Crystal	Space group	Method	Mean electron effective mass [electron masses]
NiCo(PO₄)₂	P2₁/m, No. 11	r²SCAN+U	2.20
germanium monoselenide	I4/m, No. 87	r²SCAN+rVV10	0.32
BaAu2SnSe4	I222	r²SCAN+rVV10	0.45
C₉H₁₈ClN	P2₁, No. 4	r²SCAN+rVV10	1.30
GaAlTe₃	Cc, No. 9	r²SCAN+rVV10	0.25
BiB2O4(OH)	P31	r2SCAN	1.40
cubic lanthanum chromium oxide	-	r²SCAN+U	0.65
NaPuMo₂O₈	I-4, No. 82	r2SCAN	8.10
Rb₂ReO₄	C2/m, No. 12	r2SCAN	6.10
In₄AtBr₃	Cmmm, No. 65	r²SCAN+rVV10	0.30
In3CrO6	P21/c	r²SCAN+U	0.27
Ca₂YTaN₄	P2/m, No. 10	r2SCAN	0.30
RbAgCu₂Br₄	I222, No. 23	r²SCAN+rVV10	0.47
YWN₃	Ama2, No. 40	r2SCAN	0.87
Hf3Pt3Sb4	I-43d	r2SCAN	0.52
mercury peroxide	C2/m, No. 12	r²SCAN+rVV10	0.60
Ag₂CdSnSe₂S₂	Fmm2, No. 42	r²SCAN+rVV10	0.10
C₁₉H₁₅N₂P	P-1, No. 2	r²SCAN+rVV10	4.70
RbWOBr₄	C2/m, No. 12	r²SCAN+U+rVV10	2.40
CoCrO3	R-3	r²SCAN+U	4.50
CaSnSi4O10	P4/ncc	r2SCAN	0.89
ordered CuGaTe₀.₅Se₁.₅	C2, No. 5	r2SCAN	0.09
RbAgYF5	C2/c	r2SCAN	0.65
As₂Se₂S	C2/m, No. 12	r²SCAN+rVV10	0.22